DFT results

When a (1-10) slab of Ca8Al3 (space group P-1, triclinic) (outermost layer Ca, subsurface Ca and 2 Al and, on the other side, outermost layer Ca, subsurface Ca and Ca2Al2) is calculated with DFT-r2SCAN, the mean surface energy is 0.66 J/m² and the mean tensile surface stress averaged over directions is 0.6 N/m.
When a (110) slab of Y2MnO4(AsO4) (space group I-4m2, tetragonal) (outermost layer 2 O, subsurface YMn and, on the other side, outermost layer 2 O, subsurface YAs) is calculated with r2SCAN+U, the mean surface energy is 0.94 J/m², the filled surface states above valence top is 0.40 eV and the mean tensile surface stress averaged over directions is 1.7 N/m.